Simulation summary

r²SCAN shifted to the HSE06 gap run on GaPO2S2 (C2) finished: static refractive index n(0) = 1.94, ε∞ = 3.77, real part of the complex refractive index at 589 nm = 1.99, static electronic birefringence = 0.126, refractive-index anisotropy at 589 nm = 0.145, Abbe coefficient = 29
r²SCAN run on BaHfCuAs3 (Cmcm, orthorhombic) finished: absolute value of eQV_zz/h at the hafnium nucleus = 1122 MHz, frequency of the uppermost Hf NQR line = 232 MHz, electric field gradient Vzz at Cu = 3.95 ×10²¹ V/m², quadrupole asymmetry parameter for copper = 0.37, absolute value of eQV_zz/h at the copper nucleus = 21.0 MHz, frequency of the uppermost Cu NQR line = 10.8 MHz
r²SCAN shifted to the HSE06 gap run on CuMgGe2O6 (C2/c) finished: energy at which direct absorption first reaches 1 per micrometre = 3.96 eV, calculated absorption onset relative to the band gap = 0.24 eV, energy at which direct absorption first reaches 10 per micrometre = 4.81 eV, optical absorption coefficient for vertical transitions at a wavelength of 589 nm = 0.00 per μm, photovoltaic efficiency limit of a 0.5 μm film from direct optical transitions = 0.0 %
r²SCAN run on LaNiPt2Al4 (R-3m, rhombohedral) finished: minimum nickel–aluminum bond distance d_min = 2.45 Å, minimum platinum–aluminum bond distance d_min = 2.53 Å, minimum lanthanum–aluminum bond distance d_min = 3.21 Å